tetragonal ordered ZrSiTe0.5Se0.5 (space group P4mm) was studied in SCAN, where its density of states within about 0.4 eV of the Fermi level equals 0.183 states/eV per atom.

tetragonal Nb2Ni4Al3Ge3 (space group I4/mmm) (under an applied pressure of 5 GPa) was studied in HISS, where its density of states within about 0.4 eV of the Fermi level equals 0.185 states/eV per atom.